Simulation summary

melt-quenched amorphous InGaZnO₄ (quench rate 3 K/ps), Zn atom (bonded to 4 O; 3.40 Å from the defect) at interstitial H (charge -1; as H on metal; nearest metals Zn at 1.6 Å, Zn at 1.9 Å, In at 2.5 Å, Zn at 2.7 Å and In at 2.8 Å) by r2SCAN meta-GGA (remark: such values missed their lab check; a learned potential made the glass; usually not the lowest form at this charge; includes a lasting rearrangement of the glass) -> quadrupole coupling C_Q of ⁶⁷Zn -23.0 MHz, field-gradient asymmetry η 0.14